Simulation summary

AgZnPdF$_{6}$ [C2/c] | r2SCAN meta-GGA | centroid of the Ag-projected phonon DOS 93 cm-1 | centroid of the Zn-projected phonon DOS 177 cm-1 | centroid of the Pd-projected phonon DOS 212 cm-1 | centroid of the F-projected phonon DOS 270 cm-1
SnTe$_{2}$S$_{6}$ [C2/m], hole transport | HSE06+SOC | (S²σ/τ)_max at T = 300 K 25 ×10¹⁰ W/(m K² s) | (S²σ/τ)_max at T = 600 K 47 ×10¹⁰ W/(m K² s) | (S²σ/τ)_max at T = 900 K 66 ×10¹⁰ W/(m K² s)